Calculated properties

When SnBiTe₃ (space group R3̄) is calculated with r2SCAN+D3(BJ), the calculated direct gap E_g,dir is 0.243 eV.
We ran DFT-HSE06 on Mg₂Cd₂HgTe₅ (space group Cm) (biaxially strained by -1% in the (001) plane) and found that its calculated direct gap E_g,dir is 1.751 eV.